Formula	Case	Functional	Remark	Result
gaseous HfCl2(OH)2	name: dichlorodihydroxohafnium	ωB97M-V//ωB97X-D3(BJ)	-	Hf 5d character of the added electron's orbital in the geometry-optimised anion 56 %; Hf 6s character of the added electron's orbital in the geometry-optimised anion 32 %; proportion of the added electron's orbital lying outside the occupied shells of the free atoms at the optimized anion geometry 6 %; RMS radius of the excess-electron orbital in the relaxed anion 1.8 Å
gaseous HfCp2Br2	name: dibromobis(cyclopentadienyl)hafnium	ωB97M-V//ωB97X-D3(BJ)	-	Hf 5d character of the added electron's orbital in the geometry-optimised anion 53 %; C 2p character of the added electron's orbital in the geometry-optimised anion 24 %; Br 4p character of the added electron's orbital in the geometry-optimised anion 11 %; proportion of the added electron's orbital lying outside the occupied shells of the free atoms at the optimized anion geometry 10 %; RMS radius of the excess-electron orbital in the relaxed anion 2.1 Å
gaseous HfCl(OMe)3	name: chlorotrimethoxohafnium	ωB97M-V//ωB97X-D3(BJ)	the ion is at best metastable	Hf 5d character of the added electron's orbital in the geometry-optimised anion 57 %; Hf 6s character of the added electron's orbital in the geometry-optimised anion 34 %; RMS radius of the excess-electron orbital in the relaxed anion 1.9 Å
gaseous HfCl2(OiPr)	name: dichloro(isopropoxo)hafnium	ωB97M-V//ωB97X-D3(BJ)	-	Hf 5d character of the added electron's orbital in the geometry-optimised anion 48 %; Hf 6s character of the added electron's orbital in the geometry-optimised anion 44 %; proportion of the added electron's orbital lying outside the occupied shells of the free atoms at the optimized anion geometry 6 %; RMS radius of the excess-electron orbital in the relaxed anion 2.1 Å
gaseous Hf(NEt2)3	name: tris(diethylamido)hafnium	ωB97M-V//ωB97X-D3(BJ)	more diffuse functions might bind the anion more	Hf 5d character of the added electron's orbital in the geometry-optimised anion 39 %; Hf 6s character of the added electron's orbital in the geometry-optimised anion 35 %; proportion of the added electron's orbital lying outside the occupied shells of the free atoms at the optimized anion geometry 15 %; RMS radius of the excess-electron orbital in the relaxed anion 2.5 Å
gaseous HfF(NMe2)	name: (dimethylamido)fluorohafnium	ωB97M-V//ωB97X-D3(BJ)	-	Hf 5d character of the added electron's orbital in the geometry-optimised anion 91 %; proportion of the added electron's orbital lying outside the occupied shells of the free atoms at the optimized anion geometry 9 %; RMS radius of the excess-electron orbital in the relaxed anion 1.7 Å
gaseous Hf(SMe)4	name: tetrakis(methanethiolato)hafnium	ωB97M-V//ωB97X-D3(BJ)	-	Hf 5d character of the added electron's orbital in the geometry-optimised anion 79 %; C 2p character of the added electron's orbital in the geometry-optimised anion 7 %; proportion of the added electron's orbital lying outside the occupied shells of the free atoms at the optimized anion geometry 8 %; RMS radius of the excess-electron orbital in the relaxed anion 1.9 Å
gaseous HfI(NMe2)3	name: tris(dimethylamido)iodohafnium	ωB97M-V//ωB97X-D3(BJ)	the ion is at best metastable	Hf 5d character of the added electron's orbital in the geometry-optimised anion 63 %; Hf 6s character of the added electron's orbital in the geometry-optimised anion 21 %; I 5p character of the added electron's orbital in the geometry-optimised anion 4 %; proportion of the added electron's orbital lying outside the occupied shells of the free atoms at the optimized anion geometry 6 %; RMS radius of the excess-electron orbital in the relaxed anion 2.0 Å
gaseous HfCl(NMe2)2	name: chlorobis(dimethylamido)hafnium	ωB97M-V//ωB97X-D3(BJ)	-	Hf 5d character of the added electron's orbital in the geometry-optimised anion 48 %; Hf 6s character of the added electron's orbital in the geometry-optimised anion 41 %; proportion of the added electron's orbital lying outside the occupied shells of the free atoms at the optimized anion geometry 6 %; RMS radius of the excess-electron orbital in the relaxed anion 2.3 Å
gaseous HfMe(OMe)	name: methoxo(methyl)hafnium	ωB97M-V//ωB97X-D3(BJ)	-	Hf 5d character of the added electron's orbital in the geometry-optimised anion 92 %; proportion of the added electron's orbital lying outside the occupied shells of the free atoms at the optimized anion geometry 7 %; RMS radius of the excess-electron orbital in the relaxed anion 1.7 Å
gaseous Hf(NH2)(NMe2)	name: amido(dimethylamido)hafnium	ωB97M-V//ωB97X-D3(BJ)	more diffuse functions might bind the anion more	Hf 5d character of the added electron's orbital in the geometry-optimised anion 92 %; proportion of the added electron's orbital lying outside the occupied shells of the free atoms at the optimized anion geometry 7 %; RMS radius of the excess-electron orbital in the relaxed anion 1.8 Å
gaseous HfCp2Cl2	name: dichlorobis(cyclopentadienyl)hafnium	ωB97M-V//ωB97X-D3(BJ)	-	Hf 5d character of the added electron's orbital in the geometry-optimised anion 51 %; C 2p character of the added electron's orbital in the geometry-optimised anion 26 %; Cl 3p character of the added electron's orbital in the geometry-optimised anion 10 %; proportion of the added electron's orbital lying outside the occupied shells of the free atoms at the optimized anion geometry 10 %; RMS radius of the excess-electron orbital in the relaxed anion 2.1 Å
gaseous HfCpBr	name: bromo(cyclopentadienyl)hafnium	ωB97M-V//ωB97X-D3(BJ)	-	Hf 5d character of the added electron's orbital in the geometry-optimised anion 75 %; C 2p character of the added electron's orbital in the geometry-optimised anion 12 %; Hf 6s character of the added electron's orbital in the geometry-optimised anion 9 %; proportion of the added electron's orbital lying outside the occupied shells of the free atoms at the optimized anion geometry 5 %; RMS radius of the excess-electron orbital in the relaxed anion 1.8 Å
gaseous HfF2Cl2	name: dichlorodifluorohafnium	ωB97M-V//ωB97X-D3(BJ)	-	Hf 5d character of the added electron's orbital in the geometry-optimised anion 55 %; Hf 6s character of the added electron's orbital in the geometry-optimised anion 31 %; Cl 3p character of the added electron's orbital in the geometry-optimised anion 5 %; proportion of the added electron's orbital lying outside the occupied shells of the free atoms at the optimized anion geometry 7 %; RMS radius of the excess-electron orbital in the relaxed anion 1.8 Å
gaseous HfHCl2	name: dichlorohydridohafnium	ωB97M-V//ωB97X-D3(BJ)	-	Hf 5d character of the added electron's orbital in the geometry-optimised anion 57 %; Hf 6s character of the added electron's orbital in the geometry-optimised anion 35 %; proportion of the added electron's orbital lying outside the occupied shells of the free atoms at the optimized anion geometry 6 %; RMS radius of the excess-electron orbital in the relaxed anion 2.0 Å
gaseous Hf(NMe2)2(OEt)	name: bis(dimethylamido)(ethoxo)hafnium	ωB97M-V//ωB97X-D3(BJ)	-	Hf 5d character of the added electron's orbital in the geometry-optimised anion 44 %; Hf 6s character of the added electron's orbital in the geometry-optimised anion 42 %; proportion of the added electron's orbital lying outside the occupied shells of the free atoms at the optimized anion geometry 8 %; RMS radius of the excess-electron orbital in the relaxed anion 2.4 Å
gaseous HfCp2Me	name: bis(cyclopentadienyl)(methyl)hafnium	ωB97M-V//ωB97X-D3(BJ)	more diffuse functions might bind the anion more	Hf 5d character of the added electron's orbital in the geometry-optimised anion 57 %; C 2p character of the added electron's orbital in the geometry-optimised anion 27 %; Hf 6s character of the added electron's orbital in the geometry-optimised anion 12 %; RMS radius of the excess-electron orbital in the relaxed anion 2.2 Å
gaseous HfCl3(dmp)	name: trichloro(3-dimethylaminopropyl)hafnium	ωB97M-V//ωB97X-D3(BJ)	-	Hf 5d character of the added electron's orbital in the geometry-optimised anion 66 %; Hf 6s character of the added electron's orbital in the geometry-optimised anion 11 %; Cl 3p character of the added electron's orbital in the geometry-optimised anion 8 %; proportion of the added electron's orbital lying outside the occupied shells of the free atoms at the optimized anion geometry 11 %; RMS radius of the excess-electron orbital in the relaxed anion 1.8 Å
gaseous Hf(NMe2)4	name: tetrakis(dimethylamido)hafnium (TDMAH)	ωB97M-V//ωB97X-D3(BJ)	the ion is at best metastable	Hf 5d character of the added electron's orbital in the geometry-optimised anion 48 %; Hf 6s character of the added electron's orbital in the geometry-optimised anion 23 %; N 2p character of the added electron's orbital in the geometry-optimised anion 4 %; proportion of the added electron's orbital lying outside the occupied shells of the free atoms at the optimized anion geometry 15 %; RMS radius of the excess-electron orbital in the relaxed anion 2.3 Å
gaseous HfCp2(OH)	name: bis(cyclopentadienyl)(hydroxo)hafnium	ωB97M-V//ωB97X-D3(BJ)	more diffuse functions might bind the anion more; the ion is at best metastable	Hf 5d character of the added electron's orbital in the geometry-optimised anion 55 %; C 2p character of the added electron's orbital in the geometry-optimised anion 26 %; Hf 6s character of the added electron's orbital in the geometry-optimised anion 13 %; RMS radius of the excess-electron orbital in the relaxed anion 2.2 Å
gaseous Hf(OH)2	name: dihydroxohafnium	ωB97M-V//ωB97X-D3(BJ)	-	Hf 5d character of the added electron's orbital in the geometry-optimised anion 96 %; RMS radius of the excess-electron orbital in the relaxed anion 1.6 Å
gaseous Hf(MeCp)Me	name: methyl(methylcyclopentadienyl)hafnium	ωB97M-V//ωB97X-D3(BJ)	-	Hf 5d character of the added electron's orbital in the geometry-optimised anion 76 %; C 2p character of the added electron's orbital in the geometry-optimised anion 13 %; Hf 6s character of the added electron's orbital in the geometry-optimised anion 7 %; RMS radius of the excess-electron orbital in the relaxed anion 1.9 Å
gaseous HfCpH	name: (cyclopentadienyl)hydridohafnium	ωB97M-V//ωB97X-D3(BJ)	-	Hf 5d character of the added electron's orbital in the geometry-optimised anion 76 %; C 2p character of the added electron's orbital in the geometry-optimised anion 12 %; Hf 6s character of the added electron's orbital in the geometry-optimised anion 8 %; RMS radius of the excess-electron orbital in the relaxed anion 1.8 Å
gaseous HfCp2Br	name: bromobis(cyclopentadienyl)hafnium	ωB97M-V//ωB97X-D3(BJ)	-	Hf 5d character of the added electron's orbital in the geometry-optimised anion 57 %; C 2p character of the added electron's orbital in the geometry-optimised anion 28 %; Hf 6s character of the added electron's orbital in the geometry-optimised anion 10 %; RMS radius of the excess-electron orbital in the relaxed anion 2.1 Å